compound  space group  system  functional  remark  result
A15 V3Au  -  -  DFT-LDA  -  average DOS within approximately ±0.4 eV of the Fermi level 1.367 states/eV per atom
trigonal CdMg2O3  No. 164  -  PBEsol on HSE06 bands + spin-orbit coupling  -  directionally averaged electron mobility at room temperature 228.1 cm²/(V s); in-plane (basal) electron mobility at room temperature 210.6 cm²/(V s); electron mobility along the c axis at room temperature 262.9 cm²/(V s)
tetragonal Rh2CuAl  No. 139  constrained to the Pt2CuAl lattice  HISS  without LO-TO splitting  highest phonon wavenumber at q = 0 (without LO–TO splitting) 259 cm⁻¹
cubic BaCaTiSnO6  No. 216  -  MACE-MPA-0 (machine-learned potential)  doubtful: the cell and its end members may not have kept one structure  enthalpy of mixing ΔH_mix from the Fm-3m end members Ba2TiSnO6 and Ca2TiSnO6 11.01 meV/atom